CuGeP2 (I-42d) by WC → N(E) within ~0.2 eV of EF 0.489 states/eV per atom
Na2ZnHfSeS3 (Cm, monoclinic) by PET-OMAD-S (machine-learned potential) (remark: without LO-TO splitting) → top zone-centre optical mode 362 cm-1
Li3CuCl4 (R3m, rhombohedral) by LDA → lowest zone-center optical phonon frequency (negative if imaginary) 24.61 cm-1
Rb2CaThS4 (P2/m) by PBEsol → vt (polycrystal) 2.366 km s⁻¹, θD^el 257.1 K
Lu2Ge2O7 (C2/m, monoclinic) by r²SCAN → εs 13.5
Hf5Zr3S4 (Cm, monoclinic) by LDA → calculated E_gap 0.00 eV
MgHgZn2Te4 (P3m1), -1% biaxial strain in the (0001) plane by PBE0 → calculated E_gap 1.96 eV
BeZn2CdTe4 (Pm, monoclinic) by PBEsol → conduction-band effective mass 0.11 m0
delafossite PdCoO2 (R-3m), -1.2% biaxial strain in the (0001) plane by r²SCAN → strain along the (0001) plane normal 0.565 %
LiMgLaPd2 (I-4m2) by r2SCAN+SOC → formation energy from the elements -0.63 eV atom⁻¹
Mg3Zn2S3Se2 (R3m, rhombohedral), at p = 3 GPa by HSE06 → calculated E_gap 3.33 eV
MgCu2In (Fm-3m, cubic) by r²SCAN → elastic stiffness coefficient c44 76.72 GPa, polycrystalline Poisson's ratio ν (Hill average) 0.305